Simulation summary

a-SiOₓ (x = 1.5, Si44O66 model), reaction Si-O + H2 → Si-H + H-O of one molecule with one Si-O bond, at one 1.65 Å bond picked for a low product, with the attacked Si bonded to 2 O and 2 Si, and the leaving O to 2 Si at an angle of 153° to the bond / transition-state theory on r²SCAN+rVV10 (remark: not checked against measurements; the glass is a bond-switching model; no tunnelling or back reaction) / pre-exponential factor including the ZPE term at 25 °C (log10 of the value in s⁻¹): 12.3 / log₁₀ of the elementary-step rate constant in s⁻¹ once the molecule has reached the bond, at 400 °C: -3.0 / log10 of the rate in s⁻¹, normalized per bond, at the equilibrium gas loading for 1 bar and 400 °C: -9.0 / pre-exponential factor including the ZPE term at 400 °C (log10 of the value in s⁻¹): 11.9 / log₁₀ of the elementary-step rate constant in s⁻¹ once the molecule has reached the bond, at 900 °C: 3.2 / log10 of the rate in s⁻¹, normalized per bond, at the equilibrium gas loading for 1 bar and 900 °C: -2.3
amorphous phase of Si4O5N2, reaction Si-N + H2 → Si-H + H-N of one molecule with one Si-N bond, one representative scissile bond of 1.74 Å making angles of 115° and 126° at N, first shells: 2 O and 2 N around the attacked Si, 3 Si around the leaving N / transition-state theory on r²SCAN+rVV10 (remark: not checked against measurements; a learned potential made the glass; the highest of 3 saddles; rough, as the saddle's unstable mode wasn't resolved; no tunnelling or back reaction) / pre-exponential factor including the ZPE term at 25 °C (log10 of the value in s⁻¹): 10.2 / log₁₀ of the elementary-step rate constant in s⁻¹ once the molecule has reached the bond, at 400 °C: -9.5 / log10 of the rate in s⁻¹, normalized per bond, at the equilibrium gas loading for 1 bar and 400 °C: -15.4 / pre-exponential factor including the ZPE term at 400 °C (log10 of the value in s⁻¹): 10.9 / log₁₀ of the elementary-step rate constant in s⁻¹ once the molecule has reached the bond, at 900 °C: -0.7 / log10 of the rate in s⁻¹, normalized per bond, at the equilibrium gas loading for 1 bar and 900 °C: -6.2
amorphous phase of Zn2SiO4, reaction Si-O + CH3OH → Si-OCH3 + H-O of one molecule with one Si-O bond, at one typical 1.62 Å bond of the attacked SiO4 unit, leaving O shared by 1 Si and 2 Zn, its other bonds at 120° and 141° to this one / transition-state theory on r²SCAN+rVV10 (remark: not checked against measurements; a learned potential made the glass; other bonds change too; includes the molecule's move from another atom, where it may react more easily; rough, as the saddle's unstable mode wasn't resolved; leaves out any barrier to the bond's final parting; no tunnelling or back reaction) / pre-exponential factor including the ZPE term at 25 °C (log10 of the value in s⁻¹): 13.4 / pre-exponential factor including the ZPE term at 400 °C (log10 of the value in s⁻¹): 13.1 / pre-exponential factor including the ZPE term at 900 °C (log10 of the value in s⁻¹): 13.0
amorphous silicon oxycarbide with 9% C and no H (modelled as Si42C10O64), reaction Si-O + H2S → Si-SH + H-O of one molecule with one Si-O bond, at one 1.63 Å bond picked as typical, with the attacked Si bonded to 4 O, and the leaving O to 2 Si at an angle of 134° to the bond / transition-state theory on r²SCAN+rVV10 (remark: not checked against measurements; the glass is a bond-switching model; no tunnelling or back reaction) / pre-exponential factor including the ZPE term at 25 °C (log10 of the value in s⁻¹): 11.2 / log₁₀ of the elementary-step rate constant in s⁻¹ once the molecule has reached the bond, at 400 °C: -11.2 / log10 of the rate in s⁻¹, normalized per bond, at the equilibrium gas loading for 1 bar and 400 °C: -13.9 / pre-exponential factor including the ZPE term at 400 °C (log10 of the value in s⁻¹): 10.7 / log₁₀ of the elementary-step rate constant in s⁻¹ once the molecule has reached the bond, at 900 °C: -2.0 / log10 of the rate in s⁻¹, normalized per bond, at the equilibrium gas loading for 1 bar and 900 °C: -5.8
porous OSG (SiCOH) with CH3/Si = 2/3 (Si27C18O45H54 cell), reaction Si-CH3 + HBr → Si-Br + CH4 of one molecule with one Si-CH3 bond, scission of one 1.84 Å bond chosen for its low-energy product, with 3 O and 1 C around the attacked silicon and 3 H and 1 Si around the leaving carbon, whose other bonds lie 110°, 111° and 111° from it / transition-state theory on r²SCAN+rVV10 (remark: not checked against measurements; the glass is a bond-switching model; no tunnelling or back reaction) / pre-exponential factor including the ZPE term at 900 °C (log10 of the value in s⁻¹): 11.7
organosilicate glass (SiCOH) with 25% of its bridges as Si-CH2-Si (Si32C16O48H32 model), reaction Si-O + H2S → Si-SH + H-O of one molecule with one Si-O bond, for one representative 1.63 Å Si–O bond, attacked Si coordinated by 4 O, leaving O by 2 Si, Si–O–Si angle 144° / transition-state theory on r²SCAN+rVV10 (remark: not checked against measurements; the glass is a bond-switching model; no tunnelling or back reaction) / pre-exponential factor including the ZPE term at 25 °C (log10 of the value in s⁻¹): 9.4 / log₁₀ of the elementary-step rate constant in s⁻¹ once the molecule has reached the bond, at 400 °C: -10.1 / log10 of the rate in s⁻¹, normalized per bond, at the equilibrium gas loading for 1 bar and 400 °C: -12.8 / pre-exponential factor including the ZPE term at 400 °C (log10 of the value in s⁻¹): 9.9 / log₁₀ of the elementary-step rate constant in s⁻¹ once the molecule has reached the bond, at 900 °C: -1.5 / log10 of the rate in s⁻¹, normalized per bond, at the equilibrium gas loading for 1 bar and 900 °C: -5.2
hydrogenated silicon-rich silicon nitride (SRN, a-SiN:H, H atomic fraction 13%) represented by Si52N56H16, reaction Si-Si + NH3 → Si-NH2 + H-Si of one molecule with one Si-Si bond, Si–Si scission at a site chosen as representative, 2.36 Å bond, target Si bound to 1 H, 2 N and 1 Si, leaving-group Si to 3 N and 1 Si at 104°, 107° and 116° to the cleaved bond / transition-state theory on r²SCAN+rVV10 (remark: not checked against measurements; the glass is a bond-switching model; no tunnelling or back reaction) / pre-exponential factor including the ZPE term at 25 °C (log10 of the value in s⁻¹): 15.4 / log₁₀ of the elementary-step rate constant in s⁻¹ once the molecule has reached the bond, at 400 °C: 4.2 / log10 of the rate in s⁻¹, normalized per bond, at the equilibrium gas loading for 1 bar and 400 °C: -12.2 / pre-exponential factor including the ZPE term at 400 °C (log10 of the value in s⁻¹): 14.0 / log₁₀ of the elementary-step rate constant in s⁻¹ once the molecule has reached the bond, at 900 °C: 8.0 / log10 of the rate in s⁻¹, normalized per bond, at the equilibrium gas loading for 1 bar and 900 °C: -4.9
amorphous GeS2, reaction Ge-S + H2 → Ge-H + H-S of one molecule with one Ge-S bond, at one 2.33 Å bond picked for a low transition state, with the attacked Ge bonded to 4 S, and the leaving S to 3 Ge at angles of 76° and 81° to the bond / transition-state theory on r²SCAN+rVV10 (remark: not checked against measurements; a learned potential made the glass; a higher saddle may lie on the way; no tunnelling or back reaction) / pre-exponential factor including the ZPE term at 25 °C (log10 of the value in s⁻¹): 9.8 / log₁₀ of the elementary-step rate constant in s⁻¹ once the molecule has reached the bond, at 400 °C: 5.1 / log10 of the rate in s⁻¹, normalized per bond, at the equilibrium gas loading for 1 bar and 400 °C: 1.9 / pre-exponential factor including the ZPE term at 400 °C (log10 of the value in s⁻¹): 9.8 / log₁₀ of the elementary-step rate constant in s⁻¹ once the molecule has reached the bond, at 900 °C: 7.0 / log10 of the rate in s⁻¹, normalized per bond, at the equilibrium gas loading for 1 bar and 900 °C: 4.0
amorphous SiO2 (OH/Si = 1/6, modeled as Si36O75H6), reaction Si-OH + CH3OH → Si-OCH3 + H2O of one molecule with one Si-OH bond, cleavage of one 1.61 Å bond chosen for a low-lying transition state, between an attacked Si bonded to 4 O and a leaving O bonded to 1 H and 1 Si with a bond angle of 120° / transition-state theory on r²SCAN+rVV10 (remark: not checked against measurements; the glass is a bond-switching model; no tunnelling or back reaction) / pre-exponential factor including the ZPE term at 900 °C (log10 of the value in s⁻¹): 13.4
amorphous phase of GeSe, reaction Ge-Ge + HCl → Ge-Cl + H-Ge of one molecule with one Ge-Ge bond, d(Ge–Ge) = 2.6 Å, site selected for a low-lying TS, attacked Ge (3 Se + 1 Ge), leaving Ge (2 Se + 1 Ge, at 92° and 93° to the bond) / transition-state theory on r²SCAN+rVV10 (remark: not checked against measurements; a learned potential made the glass; the highest of 2 saddles; the attacked bond doesn't fully break; no tunnelling or back reaction) / pre-exponential factor including the ZPE term at 900 °C (log10 of the value in s⁻¹): 13.1